With MS-PBEl, we obtain for PtSn2VSe8 (space group P3m1) (ε_[0001] = +1.6%, uniaxial) a net spin moment of 0.11 μB/atom.
With BEEF-vdW, we obtain for HgZnRu2Sc8 (space group I4/mmm) a net spin moment of 0.14 μB/atom.
With r²SCAN+rVV10, we obtain for HfFePd6 (space group P4/mmm) (-2.4% biaxial strain in the (001) plane) a net spin moment of 0.55 μB/atom.
Calculations on Pt6MnTiSc4 (space group P-3m1) with BEEF-vdW yield a net spin moment of 0.30 μB/atom.
With r2SCAN meta-GGA, we obtain for Bi2FeSrO6 (space group R3) (↑↑ spin arrangement) a net spin moment of 0.40 μB/atom.
Calculations on Au7Co (space group Fm-3m) with HSE06 hybrid DFT (remark: not the ground state; doubtful) yield a net spin moment of 0.26 μB/atom.
With HSE06 hybrid DFT, we obtain for MnRaSeO6 (space group P312) (under 6 GPa pressure) a net spin moment of 0.33 μB/atom.
Calculations on PtCoRhTa (space group Pmmm) (ε_[001] = +1%, uniaxial) with LDA (VWN) yield a net spin moment of 0.06 μB/atom.
Calculations on Hf5Mn4Ru (space group P4/mmm) with DFT-LDA yield a net spin moment of 0.03 μB/atom.
Calculations on NpB2C (space group R-3m) with HISS yield a net spin moment of 0.84 μB/atom.
With r2SCAN meta-GGA, we obtain for Pt2Cu2Mn (space group R-3m) (remark: not the ground state) a net spin moment of 0.81 μB/atom.
With HISS, we obtain for HfAl2MnO6 (space group R3) (remark: not the ground state) a net spin moment of 0.50 μB/atom.
Calculations on NiAuO2 (space group C2/c) (in the unit cell of AgNiO2) with AM05 yield a net spin moment of 0.18 μB/atom.
Calculations on CrLaC2 (space group Amm2) (under 2 GPa pressure) with BLYP yield a net spin moment of 0.32 μB/atom.
Calculations on Pt6Ti2HfMg3 (space group Cmmm) with optB86b-vdW yield a net spin moment of 0.11 μB/atom.
Calculations on Ga2Ni4FeMn (space group P4/mmm) with DFT-LDA yield a net spin moment of 0.86 μB/atom.
With r2SCAN meta-GGA, we obtain for Fe4CoIn2 (space group R-3m) a net spin moment of 1.63 μB/atom.
With rVV10, we obtain for Fe2CrCSn (space group P4/mmm) (under biaxial strain of +2% in the (001) plane) a net spin moment of 0.80 μB/atom.
Calculations on NbMoIr2Co4 (space group Cmmm) with OFR2 yield a net spin moment of 0.19 μB/atom.
With r2SCAN meta-GGA, we obtain for Ni2CoRu5 (space group I4/mmm) a net spin moment of 0.29 μB/atom.
Calculations on Ni4Pd3Mn (space group I4/mmm) with HSE06 hybrid DFT yield a net spin moment of 1.05 μB/atom.
Calculations on sodium chromium disulfide (space group P-3m1) with LC-ωPBE yield a net spin moment of 0.75 μB/atom.
Calculations on SnMnNa2Se4 (space group I-4) (ε_[001] = -2.4%, uniaxial) with HSE06 hybrid DFT yield a net spin moment of 0.00 μB/atom.
Calculations on Pb2RuTaO6 (space group P4/mmm) (at 5 GPa) with DFT (PBEsol) yield a net spin moment of 0.09 μB/atom.
Calculations on FeAlO3 (space group R3c) with r2SCAN meta-GGA (remark: not the ground state) yield a net spin moment of 1.00 μB/atom. Experimentally, FeAlO3 (orthorhombic, Pna21) has a saturation moment per atom of 0.08 μB (powder, approximate, spontaneous magnetization per Fe).
With TASK, we obtain for Al3Cr4 (space group I4/mmm) (under biaxial strain of -1.6% in the (001) plane) (remark: doubtful) a net spin moment of 0.15 μB/atom.
Calculations on ReV3S6Se2 (space group Imm2) with HSEsol yield a net spin moment of 0.17 μB/atom.
With DFT-LDA, we obtain for Mn2Au4Ag3 (space group C2/m) a net spin moment of 0.92 μB/atom.
With rev-vdW-DF2, we obtain for Re2Pt2Se5Te3 (space group P3m1) (remark: doubtful: the run may have ended in a false, metastable or unconverged electronic or spin state) a net spin moment of 0.00 μB/atom.
With DFT (PBEsol), we obtain for Cr7S8 (space group C2/m) (in the unit cell of Cr7Se8) a net spin moment of 1.58 μB/atom.
Calculations on Co2CdMgO4 (space group Cmmm) with DFT-LDA yield a net spin moment of 0.68 μB/atom.
With r2SCAN meta-GGA, we obtain for AgGdMg2 (space group I4/mmm) (under 3 GPa pressure) a net spin moment of 0.00 μB/atom.